First-principles data

amorphous InGaZnO4 (cooled at 270 K/ps), Zn atom (neighbours O at 1.88, 1.90 and 1.92 Å; nearest metal Ga at 2.80 Å; 2.3 Å from the defect) at an O vacancy (charge +1; the missing O was bonded to 1 In and 3 Zn; nearest metals In at 1.6 Å, Zn at 1.9 Å, Zn at 2.3 Å, Zn at 2.4 Å and Ga at 3.6 Å) | LAK on r2SCAN geometries (remark: a learned potential made the glass; this form is never the stable one in HSE06) | s contribution to the local spin moment in the PAW sphere -0.003 electrons | atomic p spin population (PAW sphere) 0.001 electrons | on-site d spin population (PAW sphere) 0.009 electrons